compound & functional & shortest H–Ru bond length between adsorbate and surface [Å] & shortest C–Ru bond length between adsorbate and surface [Å] & max. C-C bond length (adsorbate) [Å] & maximum C-H bond length within the adsorbate [Å] \\
\hline
cyclic C(CH(CH$_3$)$_2$)CH$_2$CH$_2$CH(CH$_3$)CH$_2$CH$_2$ adsorbed on Ru(10$\bar{1}$1) & rev-vdW-DF2 & 1.78 & 2.17 & 1.54 & 1.32 \\